First-principles data

Crystal, Case, Method, Remark, Result
bare m-HfO₂(1̄11) surface, "surface Hf atom (bonded to 7 O, and to S of the adsorbate; 1.5 Å below the adsorbate-free surface's top heavy atom) beside reacted MeSH (split into CH3S (on Hf) and H (on O)), θ = 0.76 nm⁻²", r2SCAN ΔSCF on r2SCAN+rVV10 geometries, "its lab check passed, but had no case like this; other products may be lower; less sure for a transition metal in a compound", "ΔBE(Hf 4f7/2) vs. the substrate peak 0.09 eV; Hf 4f7/2 XPS shift due to initial-state effects, measured from the substrate's own peak 0.08 eV; final-state component of the Hf 4f7/2 CLS (referenced to the substrate line) 0.01 eV"
3C-gallium(III) phosphide, "sulfur–oxygen defect pair (S_P–O_P), charge +1, spin 1/2, about Cs symmetry, nucleus: P with 4 Ga at 2.34 to 2.37 Å, 6.03 Å from the atom with the most spin", HSE06, this charge is never the stable one; the isotropic part lacks core polarization, ³¹P HFC A_xx (principal value of smallest magnitude) 17.0 MHz; ³¹P A-tensor principal component of second-largest magnitude 17.4 MHz; largest-magnitude eigenvalue of A(³¹P) 29.4 MHz
rutile germania, "hydrogen–silicon defect pair (Hᵢ–Si_Ge), charge +1, Cs symmetry, local vibrational mode: the 4th highest of 4, mostly of atoms other than the defect's H and Si", r2SCAN, "its lab check passed, but had no case like this; may lie within the host's longitudinal optical band", Δω_harm (²⁸Si→³⁰Si at defect Si) -1.7 1/cm
one Mo adatom on pseudomorphic 2 ML Mo/Ru(0001), -, RPBE, "not checked against measurements; the adatom is partly embedded, or the surface buckles under it; probably depends on the cell's size; the added element's arrangement is assumed", activation energy for adatom hopping along the easiest direction 0.348 eV